{"compound": "SiH(CH3)3* → SiH(CH3)2* + CH3* on Mo(110) precovered with 10.7 F atoms/nm²", "system": "surface cell area 1.12 nm²", "method": "r2SCAN+rVV10//rev-vdW-DF2", "remark": "the same calculation in rev-vdW-DF2 missed its lab check on clean surfaces' barriers; the layer has a lower arrangement that the search missed; the layer rearranges into a higher form than its reference, and a lower one may exist; only an estimate, as no saddle converged; the clean surface's value is doubtful", "energy of the transition state less that on the clean surface, both relative to the gas [eV]": 0.01}